formula, case, theory, result
free pair of neutral fluorine and iron atoms, lowest electronic state identified, scalar-relativistic r2SCAN, energy difference ΔE between the second-lowest and lowest electronic configurations found at a separation of 0.6 Å 0.98 eV; energy difference ΔE between the second-lowest and lowest electronic configurations found at a separation of 0.7 Å 0.94 eV; energy difference ΔE between the second-lowest and lowest electronic configurations found at a separation of 0.8 Å 0.74 eV; energy difference ΔE between the second-lowest and lowest electronic configurations found at a separation of 0.9 Å 0.49 eV; energy difference ΔE between the second-lowest and lowest electronic configurations found at a separation of 1 Å 0.39 eV; energy difference ΔE between the second-lowest and lowest electronic configurations found at a separation of 1.1 Å 0.50 eV
free pair of neutral copper and germanium atoms, lowest electronic state identified, scalar-relativistic r2SCAN, energy difference ΔE between the second-lowest and lowest electronic configurations found at a separation of 1.6 Å 0.30 eV; energy difference ΔE between the second-lowest and lowest electronic configurations found at a separation of 1.8 Å 0.60 eV; energy difference ΔE between the second-lowest and lowest electronic configurations found at a separation of 2 Å 0.77 eV